{"formula": "amorphous Ga-Zn oxide (Ga:Zn = 1:2)", "case": "14 O atoms (those within 4 Å of the defect) at an O vacancy (charge 0; the missing O was bonded to 1 Ga and 2 Zn; nearest metals Zn at 1.4 Å, Ga at 1.5 Å, Zn at 2.2 Å, Ga at 3.2 Å and Ga at 3.5 Å)", "xc": "r2SCAN", "remark": "not checked against measurements; a learned potential made the glass", "mean initial-state O 1s binding-energy shift (relative to the same atoms without the defect) [eV]": -0.02}
{"formula": "Mo–In pair (neutral atoms, isolated)", "case": "lowest-lying state found, central collision (b = 0), energy in the centre-of-mass frame", "xc": "scalar-relativistic ωB97M-V", "remark": "not checked against measurements", "distance of closest approach (at 1 eV) [Å]": 2.207, "distance of closest approach (at 3 eV) [Å]": 2.041, "distance of closest approach (at 10 eV) [Å]": 1.773, "distance of closest approach (at 30 eV) [Å]": 1.509, "distance of closest approach (at 100 eV) [Å]": 1.201, "distance of closest approach (at 300 eV) [Å]": 0.938}
{"formula": "CuAu-I ordered InGaAs2", "case": "pair made of the As vacancy and interstitial H, In and Ga in alternate (001) planes (the real alloy is mostly random), charge 0, atom: Ga with 1 H at 1.57 Å and 3 As at 2.46 Å, 1.6 Å from the defect", "xc": "r2SCAN", "remark": "the vacancy's electrons may be shared out unevenly", "Bader charge of Ga (ground state) [e]": 0.73, "change in the Bader charge of Ga (from the perfect crystal) [e]": 0.05}
{"formula": "clean GaAs(001)-β2(2×4)", "case": "reaction PH3(g) → PH2* + H* (dissociative adsorption) at the two atoms of one dimer (bare As and bare As), the dimer is a top one, 2.55 nm² cell", "xc": "HSE06-D3(BJ)//r2SCAN+rVV10", "remark": "not checked against measurements", "adsorption energy before reaction (negative if bound) [eV]": -0.93, "reaction energy (from the separated reactants to the product) [eV]": 0.09}
{"formula": "Cu–Ba pair (neutral atoms, isolated)", "case": "lowest state found, referenced to the free atoms", "xc": "scalar-relativistic Hartree-Fock", "remark": "not checked against measurements", "interaction energy (2.2 Å apart) [eV]": 2.354, "interaction energy (2.4 Å apart) [eV]": 1.245}
{"formula": "bare a-HfO2", "case": "MoCl5 adsorbed on a full inhibitor layer of butanethiol (bound by BuSH → C4H9S* + H*; 0.8 per nm²), 1.19 nm² supercell", "xc": "r2SCAN+rVV10", "remark": "not checked against measurements; includes a rearrangement of the surface; one patch of a glass that a learned potential made", "molecular adsorption energy (negative if bound) [eV]": -2.77}
{"formula": "NH2 adsorbed on Ru(0001) precovered with 2.9 tmm per nm²", "case": "1.02 nm² cell, tmm: trimethylenemethane", "xc": "rev-vdW-DF2", "remark": "this method missed its lab check on clean surfaces", "formation energy (against NH3(g) and H2(g)) [eV]": -0.25, "change in adsorption energy from the clean surface (positive if weaker) [eV]": 0.50}
{"formula": "gold", "case": "diffusion of the Co_Au-V_Au complex, path: the lowest for long-range travel", "xc": "r2SCAN", "remark": "a rival form or path lies close; the same calculation in PBEsol missed its lab check", "lowest principal value of the saddle's elastic dipole less the ground state's orientation average (positive if it expands the crystal) [eV]": 1.4, "middle principal value of the saddle's elastic dipole less the ground state's orientation average (positive if it expands the crystal) [eV]": 2.0, "highest principal value of the saddle's elastic dipole less the ground state's orientation average (positive if it expands the crystal) [eV]": 5.7}